DFT results

| Crystal | System | Theory | Result |
|---|---|---|---|
| product complex of the gas-phase silylation Mo(CH2CHCH2)Cp(CO)2 + SiHCl3 → Mo(SiCl3)Cp(CO)2 + CH3CHCH2 | singlet | ωB97X-D3(BJ) | Mo-C bond length (bond that breaks during the reaction) 2.32 Å; Mo-C MBO (bond broken on reaction) 1.26; H-Si bond length (bond that breaks during the reaction) 5.56 Å; H-Si MBO (bond broken on reaction) 0.00; distance between the Mo and Si atoms that become bonded in the reaction 2.48 Å; molybdenum-silicon bond order from Mayer analysis for the bond that the reaction forms 0.84 |
| the reactant complex of the gas-phase protolysis MoH2(EtCp)2 + HCl → MoH2(EtCp)Cl + EtCpH | singlet; EtCpH: 1-ethylcyclopentadiene | ωB97X-D3(BJ) | Mo-C bond length (bond that breaks during the reaction) 2.23 Å; Mo-C MBO (bond broken on reaction) 2.41; H-Cl bond length (bond that breaks during the reaction) 1.32 Å; H-Cl MBO (bond broken on reaction) 0.86; distance between the Mo and Cl atoms that become bonded in the reaction 3.91 Å; molybdenum-chlorine bond order from Mayer analysis for the bond that the reaction forms 0.04 |
| intermediate of the gas-phase ligand exchange MoH2(EtCp)2 + AlH3 → MoH3(EtCp) + AlH2(EtCp) | singlet, with both the old and the new bonds | ωB97X-D3(BJ) | Mo-C bond length (bond that breaks during the reaction) 2.24 Å; Mo-C MBO (bond broken on reaction) 2.46; Al-H bond length (bond that breaks during the reaction) 1.76 Å; Al-H MBO (bond broken on reaction) 0.33; distance between the Mo and H atoms that become bonded in the reaction 1.73 Å; molybdenum-hydrogen bond order from Mayer analysis for the bond that the reaction forms 0.62 |
| transition state of the gas-phase silylation MoCp2Cl2 + SiH4 → Mo(SiH3)CpCl2 + CpH | singlet path | ωB97X-D3(BJ) | length of the breaking Mo–C bond 2.34 Å; Mayer bond order of the breaking Mo–C bond 0.89; length of the breaking H–Si bond 2.34 Å; Mayer bond order of the breaking H–Si bond 0.04; bond-forming Mo···Si distance 2.52 Å; Mo–Si Mayer bond order (forming bond) 0.89 |